Calculated properties

crystal & symmetry & case & theory & result \\
\hline
triclinic GaSe$_{3}$ & P-1 & temperature: 300 & r2SCAN+rVV10 & lattice thermal conductivity along the most conductive direction at 300 K (BTE, r2SCAN) 1.53 W/(m K); κ$_{L}$ (avg., isotopically pure, 300 K, r2SCAN-BTE) 0.99 W/(m K); 4-phonon to total scattering rate ratio for heat-carrying modes (phonon BTE, r2SCAN, 300 K) 12.7 %; thermal-conductivity-weighted median phonon mean free path at 300 K from r2SCAN BTE calculations 13.5 nm; lattice contribution to the thermal conductivity along a at 300 K (Boltzmann transport, r2SCAN functional) 1.23 W/(m K); κ$_{lat}$,b (300 K, BTE, r2SCAN) 1.20 W/(m K) \\
tetragonal Ca$_{2}$PbH & P4/nmm & - & LDA & mass per unit volume 5.43 g/cm³; E$_{hull}$ (compound itself excluded from the hull) 88 meV/atom; density of states at the Fermi energy 0.59 per eV per atom \\
alpha-HgS & P3121 & (11-20) surface & r2SCAN & surface energy per unit area 0.19 J/m^2 \\
cubic LiPdGa$_{2}$ & Fm-3m & (110) surface & r2SCAN & surface energy per unit area 0.80 J/m^2 \\